Formula	Theory	Remark	Gibbs free energy change on adsorption (harmonic) at 200 °C and 10 Pa [eV]	Gibbs free energy change on adsorption (harmonic) at 300 °C and 10 Pa [eV]	Gibbs free energy change on adsorption (harmonic) at 400 °C and 10 Pa [eV]
CH3Cl adsorbed on the Ni/Si termination of NiSi(111)	optB88-vdW//rev-vdW-DF2	the same calculation in rev-vdW-DF2 missed its lab check on binding energies	0.63	0.83	1.03